Simulation summary

Ga₂SrSe₂S₂ (Fddd) | r2SCAN+rVV10 | volume: 24.8 Å³/atom
Ga₂Ta₃Hf (Fmm2) | Ziman's formula (on r2SCAN's electron-phonon coupling, with PBEsol's spin-orbit correction) | rise of the phonon-limited resistivity with temperature at 300 K in r2SCAN, with any correction for spin-orbit coupling: 0.351 % per K